Compound	Space group	Case	Theory	Remark	Result
rearranged form of α-cristobalite SiO2(101) with NH2	-	recoil ejection of Si(NH2) from the surface, T = 0 K, supercell area 1.63 nm², outward normal recoil of the whole Si(NH₂) species, with its Si atom 2.35 Å deeper than the topmost atom and 3 Si–O bonds to the surface	HSE06 on r²SCAN geometries	not checked against measurements	frozen-atom removal energy (to take neutral Si(NH2) far away with every atom frozen) 15.67 eV
Ni2Al3	P-3m1	Cr migration by the vacancy mechanism, on Ni's site, paired with a vacancy of Ni	optB86b-vdW on r²SCAN geometries	not checked against measurements; an upper bound; activation energies built on it missed their lab check	migration barrier (within the (001) plane) 2.41 eV; upper bound on the migration barrier (in all three dimensions) 2.50 eV; top of the highest hop in which the guest moves (above the lowest guest-vacancy pair) 2.26 eV
SiHCl₃ on NiSi(111), Ni/Si-terminated, precovered with EtCp at 1.9 nm⁻²	-	in-plane cell area 1.54 nm²	rev-vdW-DF2	-	net Bader charge on the adsorbate -0.06 e; work function change on adsorption 0.19 eV; highest harmonic wavenumber of the adsorbate 2152 cm-1
a-In-Zn-O (cation ratio In:Zn = 2:1)	-	O atom (bonded to 2 In and 2 Zn; 3.22 Å from the defect) at an O vacancy (charge +2; the missing O was bonded to 2 In and 1 Zn; nearest metals In at 2.1 Å, Zn at 2.4 Å, In at 3.0 Å, Zn at 3.0 Å and In at 3.2 Å)	DFT (r2SCAN)	such values missed their lab check; a learned potential made the glass; includes a lasting rearrangement of the glass; the sign means little, as η is near 1	quadrupole coupling C_Q of ¹⁷O -1.67 MHz; field-gradient asymmetry η 0.94
amorphous In-Ga-Zn oxide (In:Ga:Zn = 2:3:1)	-	In atom (bonded to 6 O at 2.08 to 2.30 Å), defect-free, quenched sample 3	DFT (r2SCAN)	such values missed their lab check, which had only other elements; a learned potential made the glass	quadrupole coupling C_Q of ¹¹⁵In -162 MHz; field-gradient asymmetry η 0.52
decomposition of surface-bound (CH₃)₃CNH₂ to surface-bound CH₃C(CH₂)(CH₃)NH₂ and H on Ir(111) with 6.8 coadsorbed Cl atoms per nm²	-	in-plane cell area 1.03 nm²	harmonic transition-state theory on RPBE//rev-vdW-DF2	may be too fast, as any rise to the separated fragments isn't counted; the reactant is unbound in this method, so this means little	log10 of the forward rate constant in s⁻¹ (200 °C) 4.5; log10 of the forward rate constant in s⁻¹ (300 °C) 5.9; log10 of the forward rate constant in s⁻¹ (400 °C) 6.9
layered perovskite Sr₅Ti₄O₁₃ (Ruddlesden-Popper type) with Sn occupying 1 of the Ti sites in every 2 formula units	-	zero-stress equilibrium, P1 structure, high-symmetry RP parent axes a ≤ b	DFT (PBEsol)	not checked against measurements; functionals disagree on whether it's polar; includes local shifts around the defects	mean polar displacement of Ti along a 0.009 Å; mean polar displacement of Ti along b 0.008 Å; mean polar displacement of Ti along c 0.003 Å
baddeleyite-type hafnia	-	Nb-La pair (Nb_Hf–La_Hf), charge -1, spin 1/2, about C1 symmetry, nucleus: Hf with 7 O at 2.04 to 2.25 Å, 3.51 Å from the atom with the most spin	r²SCAN on HSE06 geometries	-	net spin on the atom (in its Voronoi cell) 0.002 electrons
a-In–Ga–Zn–O with cation ratio In:Ga:Zn = 10:1:1	-	O atom (neighbours Ga at 1.83 Å (which has 4 O), In at 2.10 Å (5 O), In at 2.19 Å (6 O)), defect-free quenched configuration #7, spectral broadening 1 eV, measured ZnO peak used as the energy calibration standard	r²SCAN with a full core hole	such values missed their lab check; a learned potential made the glass	onset of the O K-edge absorption (where the cross-section reaches 0.25 Mb) 531.80 eV; centroid of the O K-edge absorption (over 528 to 548 eV) 538.01 eV; peak energy of the O K-edge absorption (1st of 2 peaks) 534.7 eV; peak energy of the O K-edge absorption (2nd of 2 peaks) 537.6 eV
zincblende indium(III) phosphide	-	vacancy-S pair (Va_In–S_P), charge 0, spin 1, about Cs symmetry, nucleus: P with 3 In at 2.55 to 2.56 Å, with the most spin, mean of 2 alike	hybrid DFT (HSE06)	the ground state is unsure; the isotropic part lacks core polarization	principal ³¹P hyperfine value (smallest in size) 8.29 MHz; principal ³¹P hyperfine value (middle in size) 9.80 MHz; principal ³¹P hyperfine value (largest in size) 369 MHz
substitutional F at the O site in amorphous InGaZnO₄	-	O site with Ga–O = 1.83 Å and Zn–O = 1.93, 1.96 Å before defect formation	DD-PBE0	a learned potential made the glass; not checked against measurements; one site in one model; one of its charges may have a lower form; the ion has left its site, so it's more like an interstitial near a neutral vacancy; includes a lasting rearrangement of the glass	transition level below conduction band (+1/-1) -0.63 eV
bare (110) surface of GaAs	-	etch step *AsH2 + *AsH → *As + AsH3(g) (AsH3 forming from AsH2 and a neighbouring AsH; once the site has reacted with 3 HCl), simulation cell of 1.35 nm²	RPBE//r²SCAN+rVV10	not checked against measurements; the initial surface may have a lower form	activation barrier 1.38 eV